orthorhombic MgCuPtZn3 (space group Amm2, No. 38) was studied in WC (remark: doubtful: it includes the strain energy of another functional's geometry), where its enthalpy of mixing ΔH_mix from the P6/mmm end members MgPt2Zn3 and MgCu2Zn3 equals -23.63 meV per atom.